Computed values

Formula  System  Method  Average S-Ir bond length to the surface [angstrom]  Mean Q_Bader of a molecule's largest adsorbed fragment [e]  Shift in the slab cell's dipole moment on inhibitor coverage, relative to the uninhibited surface (positive end towards vacuum counted as positive) [e Å]
clean Ir(111) surface  inhibitor layer of butanethiol (bound by BuSH → C4H9S* + ½ H2), surface cell area 1.59 nm², 0.6 molecules nm⁻²  r2SCAN+rVV10  2.27  -0.02  0.79